Computed values

| compound | system | method | remark | total energy relative to the wurtzite structure [meV per formula unit] |
|---|---|---|---|---|
| layered hexagonal AlN (layers constrained to be planar) with 33.3% of the cations replaced by Sc atoms that fill adjacent basal planes one after another | unstrained Al32Sc16N48 supercell | r2SCAN+rVV10 | not checked against measurements | 68.2 |